First-principles data

HSE06 gives triclinic AlWO4 (#2) a magnetization M of 0.00 μB/atom.
r2SCAN+rVV10 gives tetragonal Cs2NaPdCl6 (#139) a magnetization M of 0.00 μB/atom.
r2SCAN+rVV10 gives K2NiAs2 (Cmcm) a magnetization M of 0.00 μB/atom.
r2SCAN gives orthorhombic LaRhPtAl (#63) a magnetization M of 0.00 μB/atom.
r2SCAN predicts that Na2GeO2Te (Cmc21) has a magnetization M of 0.00 μB/atom.
r2SCAN gives MnWF6 (R-3) a magnetization M of 0.38 μB/atom.
r2SCAN predicts that tetragonal FeRh3 (#139) has a magnetization M of 0.00 μB/atom.
r2SCAN+rVV10 gives Mn2CrO6 (C2/m) a magnetization M of 0.22 μB/atom.
HSE06 gives tetragonal titanium orthosilicate (#109) a magnetization M of 0.00 μB/atom.
r2SCAN+D4 predicts that tetragonal LiIrH8 (#82) has a magnetization M of 0.00 μB/atom.
r2SCAN+rVV10 gives trigonal RaBa2Sb2 (#164) a magnetization M of 0.00 μB/atom.
r2SCAN+rVV10 gives monoclinic Cs2CrI4 (#14) a magnetization M of 0.00 μB/atom.
PBE gives cubic V6SnSi (#200) a magnetization M of 0.00 μB/atom.
r2SCAN predicts that RbPt2S3 (P-3m1) has a magnetization M of 0.00 μB/atom.
HSE06+D3 predicts that orthorhombic monochlorosilane (#36) has a magnetization M of 0.00 μB/atom.
PBEsol predicts that hexagonal NaSrP (#194) has a magnetization M of 0.00 μB/atom.
r2SCAN gives tetragonal CsOs2P2 (#139) a magnetization M of 0.00 μB/atom.
r2SCAN gives orthorhombic ScIrS3 (#62) a magnetization M of 0.00 μB/atom.
r2SCAN predicts that triclinic CsCuSe4 (#2) has a magnetization M of 0.00 μB/atom.
PBE gives tetragonal MgZnS2 (#122) a magnetization M of 0.00 μB/atom.
r2SCAN gives orthorhombic MgNiGa (#74) a magnetization M of 0.00 μB/atom.
PBE gives rhombohedral Li10Si2As (#166) a magnetization M of 0.00 μB/atom.
r2SCAN+U predicts that calcite-type FeBO3 (R-3c) has a magnetization M of 0.00 μB/atom.
r2SCAN predicts that trigonal Co8Pt (#162) has a magnetization M of 1.71 μB/atom.
PBE predicts that LaRu2Ga3 (P6/mmm) has a magnetization M of 0.00 μB/atom.
PBE0 predicts that orthorhombic Li3CrH2O2 (#65) has a magnetization M of 0.00 μB/atom.
r2SCAN+rVV10 gives orthorhombic Zr5SnSb3 (#63) a magnetization M of 0.00 μB/atom.
r2SCAN predicts that tetragonal UPd2Cd2 (#139) has a magnetization M of 0.00 μB/atom.
PBE predicts that orthorhombic VNiAs (#62) has a magnetization M of 0.00 μB/atom.
PBE predicts that VFeP (Pnma) has a magnetization M of 0.00 μB/atom.
PBE predicts that Heusler YPd2In has a magnetization M of 0.00 μB/atom.
r2SCAN+U predicts that rhombohedral Ba2FeTiO6 (#166) has a magnetization M of 0.00 μB/atom.